Simulation summary

Substitutional Bi on the Nb site (site 1 of 2) in hafnium zirconium niobium nitride HfZrNb2N4 (space group P3m1) (sublattice concentration 1/8) was studied in mBEEF (remark: doubtful: it includes the strain energy of another functional's geometry), where its substitution energy equals 6.45 eV. Substitutional Ag on the Cu site in Au-Cu-Bi compound Au5CuBi (space group P4/mmm) (sublattice concentration 1/4) was studied in r²SCAN, where its substitution energy equals -0.09 eV. Substitutional Sr on the La site in low-temperature orthorhombic La2CuO4 (sublattice concentration 1/8) was studied in HSE (remark: doubtful: a missing or small moment may come from starting with too little spin, or none), where its substitution energy equals 2.40 eV. Y substituting for Sc in ScBr2I (space group C2/m) (1 in 8) was studied in r2SCAN+D3(BJ), where its substitution energy equals -0.72 eV. Ru substituting for Rh in Y2Ir3Rh (space group R-3m) (1 in 4) was studied in r²SCAN, where its substitution energy equals 0.68 eV. Substitutional Pt on the Au site in Nb-Ru-Au compound Nb2Ru2Au (space group P4/mbm) (sublattice concentration 1/6) was studied in r²SCAN, where its substitution energy equals -0.58 eV. Substitutional S on the B site in nickel boride Ni2B (space group I4/mcm) (sublattice concentration 1/8) was studied in HSE, where its substitution energy equals 0.57 eV. Within GGA-PBEsol, substitutional Au on the Si site in B20 RuSi (sublattice concentration 1/16) is found to have a substitution energy of 3.58 eV. Substitutional In on the Si site in Mg2SiO4 (space group P-3m1) (sublattice concentration 1/6) was studied in r2SCAN+rVV10, where its substitution energy equals 7.74 eV. Pt substituting for Ti in Ti2GaC MAX phase (space group P63/mmc) (1 in 16) was studied in GGA-PBEsol, where its substitution energy equals 2.12 eV. Substitutional P on the As site in Cu3AsS2Se2 (space group Fmm2) (sublattice concentration 1/4) was studied in SG4 (remark: doubtful: it includes the strain energy of another functional's geometry), where its substitution energy equals -0.28 eV. Within optB88-vdW, substitutional S on the N site in yttrium tantalum nitride YTaN2 (space group R-3m) (sublattice concentration 1/14) (remark: doubtful: it includes the strain energy of another functional's geometry) is found to have a substitution energy of 2.05 eV.